We ran DFT-r2SCAN on hexagonal Ta₃C₂N (space group P6₃mc, no. 186) and found that its magnetic moment is 0.00 μB per atom.
We ran DFT-r2SCAN on tetragonal Li₂B₄O₇ (space group I4₁cd, no. 110) and found that its magnetic moment is 0.00 μB per atom.
When tetragonal MnPCl₈ (space group I4̄, no. 82) is calculated with DFT-PBE, the magnetic moment is 0.40 μB per atom.
We ran DFT-r2SCAN on CsCl-type ScZn and found that its magnetic moment is 0.00 μB per atom.
When tetragonal Sc₂Hf₂Os₃Pt (space group P4/mmm, no. 123) is calculated with DFT-r2SCAN, the magnetic moment is 0.00 μB per atom.
When tetragonal NaTlSn₂ (space group P4/mmm, no. 123) is calculated with DFT-r2SCAN, the magnetic moment is 0.00 μB per atom.
We ran DFT-r2SCAN on CsMnCrSe2 (space group Cccm) and found that its magnetic moment is 0.00 μB per atom.
When tetragonal Na₂Ta₂W₇H₁₁ (space group I4̄m2, no. 119) is calculated with DFT-r2SCAN, the magnetic moment is 0.00 μB per atom.
When Tb3HO4 (space group P-6m2) is calculated with DFT-r2SCAN (remark: 4f moments left out), the magnetic moment is 0.00 μB per atom.
When Er5C2N2 (space group C2/m) is calculated with DFT (LDA) (remark: 4f moments left out), the magnetic moment is 0.00 μB per atom.
We ran DFT-HSE06 on tetragonal CaMn₂Sb₂ (space group I4₁md, no. 109) and found that its magnetic moment is 0.00 μB per atom.
We ran r2SCAN+U on Cs2NiAuO4 (space group P-1) (remark: the magnetic order is undecided) and found that its magnetic moment is 0.12 μB per atom.